DFT results

AlPo in P6$_{3}$/mmc / r²SCAN+rVV10 / calculated minimum direct band gap with spin-orbit coupling 0.63 eV
SrRhCuH$_{6}$ in P312 / r²SCAN / m* of holes parallel to the (001) plane 0.52 m_e / hole effective mass along [001] 0.88 m_e